Formula & Space group & System & Theory & Remark & Result \\
\hline
Ni(dmap) adsorbed on Ni/Si-terminated NiSi(111) precovered with 10.4 O per nm² & - & 1.16 nm² cell, dmap: 1-dimethylamino-2-propoxide & rev-vdW-DF2 & the surface itself rearranges; the layer rearranges into a lower form than its reference; the layer has a lower arrangement that the search missed; the search may have missed a lower arrangement of the layer; may include a further rebuilding of the surface & d(Ni_ads–Si_surf), shortest 2.21 angstrom; shortest Ni_ads–Ni_surf distance 2.45 angstrom; d(O_ads–Si_surf), shortest 1.71 angstrom; d(O_ads–Ni_surf), shortest 2.16 angstrom; longest C-C bond length in the adsorbate 1.54 angstrom; C–O bond length in the adsorbate 1.45 angstrom \\
3C-SiC & F-43m & Al on Si's site next to Al on Si's site, in its lowest form at each charge & HSEsol & the pair may not be bound; not checked against measurements & lowest diagonal component of the elastic dipole tensor in its principal axes, for charge state -2 and a Fermi level at the valence band edge (positive if it swells the crystal) 10.8 eV; elastic dipole tensor, middle principal component, q = -2, EF at VBM, positive if the defect expands the lattice 11.8 eV; largest elastic dipole eigenvalue at charge -2, Fermi energy at the valence-band maximum (positive if the lattice expands) 12.0 eV \\
a-InGaO (In:Ga = 1:5) & - & O atom (bonded to 4 Ga at 1.91 to 2.07 Å), defect-free quenched configuration #7 & r²SCAN & such values missed their lab check; a learned potential made the glass & C_Q(¹⁷O) 2.96 MHz; η (EFG) 0.44 \\
Mg3CdTe4 & P-43m & O on Te's site, an ordered alloy & G0W0 from r2SCAN + r2SCAN+rVV10 relaxation energies & spin-orbit coupling matters here, and is left out; a charge may not be stable; may be too deep; the host's gap may be too narrow; not converged with the cell's size; not checked against measurements & (2−/1−) double acceptor level above the valence band 2.93 eV \\
hafnium zirconate & No. 7 & (Sr_Hf + La_Zr) complex, atomically ordered alloy, global-minimum geometry for each charge state q & DD-r2SCAN & the supercell may bias an open shell's anisotropy; not checked against measurements & lowest principal elastic dipole moment at charge 0 (positive sign: defect expands the lattice) 28.3 eV; intermediate principal elastic dipole component, charge 0 (sign convention: positive = expansive) 42.3 eV; largest eigenvalue of the defect force-dipole tensor at charge 0 (positive when the defect expands the lattice) 50.0 eV \\
two-Hf-backed O dangling-bond trap near the amorphous HfO2/single-layer MoS2 interface & - & a-HfO2 side of interface 2, d = 1.5 Å & r2SCAN+rVV10 & one site in one model; a metastable level in HSE06; the same calculation in HSE06 missed its lab check & thermodynamic charge transition level ε(0/-1) relative to the valence band maximum of monolayer MoS2 0.21 eV \\
zinc blende indium(III) phosphide & No. 216 & Sb_In center, total magnetic moment 1 μB for q = +1 and 0 μB for q = 0 & DD-r2SCAN & such values missed their lab check & energy released on relaxing charge state +1 from the equilibrium geometry of charge state 0 to its own 0.19 eV; S (q = +1, from the q = 0 geometry) 8.7; effective vibrational energy ħΩ of the charge +1 state along the +1/0 configuration coordinate 20 meV; energy released on relaxing charge state 0 from the equilibrium geometry of charge state +1 to its own 0.19 eV; S (q = 0, from the q = +1 geometry) 8.7; effective vibrational energy ħΩ of the charge 0 state along the +1/0 configuration coordinate 20 meV \\
hydroxylated monoclinic ZrO2(001) surface (7.5 bridging OH/nm²) & - & surface Zr atom (bonded to 6 O, and to N of the adsorbate; 1.0 Å below the adsorbate-free surface's top heavy atom) beside the adsorbed product of the step O-H* + ZrCp(NMe2)3 → O-Zr(C5H5)(NMe2)2* + HNMe2, at a coverage of 0.93/nm² & r2SCAN on r2SCAN+rVV10 geometries & the product may have lower forms & initial-state Bader charge of Zr (no core hole) 2.65 e; atoms-in-molecules (AIM) charge on Zr with the core vacancy present and its charge counted 2.66 e \\
polar orthorhombic Hf0.5Zr0.5O2 (space group 29) with cation-site Ba at 6.25% and compensating O vacancies on 3.12% of the O sublattice & - & (001) film, 0% biaxial strain, one Hf15Zr15Ba2O62 SQS & r2SCAN+rVV10 & not checked against measurements & a-axis lattice constant 5.297 angstrom; lattice parameter b 5.035 angstrom; cell length c 5.121 angstrom \\
molybdenum monocarbide & No. 187 & Si impurity, rich limits from the elemental reference phases or the onset of spontaneous vacancy formation, neglecting secondary compound phases & r²SCAN & this method missed its lab check & equilibrium activation energy Q for diffusion via Mo vacancies in the Mo-rich limit, measured from its lowest-energy site 9.54 eV; equilibrium activation energy Q for diffusion via C vacancies in the Mo-rich limit, measured from its lowest-energy site 4.06 eV; equilibrium activation energy Q for diffusion via Mo vacancies in the C-rich limit, measured from its lowest-energy site 8.26 eV; equilibrium activation energy Q for diffusion via C vacancies in the C-rich limit, measured from its lowest-energy site 4.49 eV \\
the aqueous equilibrium [Ba(H3SiO4)(H2O)8]⁺ ⇌ [Ba(H2SiO4)(H2O)8] + H⁺ & - & ligand, in any protonation state: silicate & ωB97M-V/SMD//B3LYP-D4 with no outer waters and a literature proton hydration energy & this method missed its lab check; the method's mean absolute error on like measurements is 4.1 log units & pKa value at 25 °C 15.0; standard molar Gibbs energy of reaction at 25 °C 85.4 kJ/mol \\
amorphous Al2O3 with 7.2 OH groups/nm² & - & Mg atom (bonded to 2 C, and to 4 O of the surface) of adsorbed MgCp2 (with a ligand detached from its metal), at a coverage of 0.90/nm² & r2SCAN+rVV10 & one small patch, and a learned potential made the glass; the surface is metastable, as it has a lower form; partly dissociated, with a bond stretched by over 18%; a bond of the surface opens & smallest bond length d(Mg–C) 2.29 angstrom; maximum Mg–C bond length 2.47 angstrom; d_min(Mg_ads–O_surf) 2.03 angstrom; d_max(Mg–O) to the surface 2.27 angstrom; height along the surface normal, measured from the adsorbate-free slab's topmost heavy atom -0.5 angstrom \\